DFT results

Compound, Symmetry, System, Functional, Substitutional energy [eV]
SrRu2O6, P-31m, "P substituting for O, 1 in 18", DFT-PBEsol, 2.17